According to DFT (PBE), B2 AlIr [Pm-3m] (remark: without LO-TO splitting) has a highest phonon wavenumber at q = 0 (without LO–TO splitting) of 279 cm⁻¹. At the DFT (PBE) level, CGd3Sb [Pm-3m] (shear strain of +2.25% between the [110] and [001] directions) shows a maximum local spin moment of 6.832 μB, an energy difference ΔE with respect to the unstrained lattice of 1.592 meV/atom and a σ_shear of 0.936 GPa. According to DFT (PBE), Al2LuO6Y [P-3m1] (biaxial ε∥ = +1.6%, (10-10) plane) has a harmonic average of the effective mass of holes over crystal directions of 1.269 mₑ, an energy difference ΔE with respect to the unstrained lattice of 5.118 meV/atom and a mean in-plane stress σ∥ (positive = tensile) of 4.320 GPa. According to DFT (PBEsol), Co3NiSi8 [Pmmm] (+1% biaxial strain in the (001) plane) has an a-axis length of 3.799 Å, a cell length b of 5.377 Å, a c lattice constant of 7.469 Å, a crystal density of 5.008 g/cc, an average nearest-neighbor distance of 2.298 Å and a minimum first-shell coordination distance d_min of Ni of 2.329 Å. At the SevenNet-0 (machine-learned potential) level, TlSbPF [R3m] (remark: doubtful: it includes the strain energy of another functional's geometry) shows a formation energy of -0.75 eV per atom. As measured, unstrained TiO2 (anatase, I41/amd) has an electron mass of 1 m_e (single crystal). According to AM05, titania(B) (+1.2% uniaxial strain parallel to [001]) has an effective mass of electrons of 1.87 mₑ. At the DFT (r2SCAN) level, a sheet of ZrTiP2Cl2 (+1% biaxial strain in its plane) (remark: doubtful) shows an electron affinity of 5.67 eV. At the DFT (PBE) level, Hf3N8Sn3 [P-6] shows a crystal density of 6.918 g/cc, an average nearest-neighbor distance of 2.048 Å, an a-axis length of 8.933 Å, a c lattice constant of 3.486 Å and an average nearest-neighbor distance at the 4-coordinate Hf site of 2.051 Å.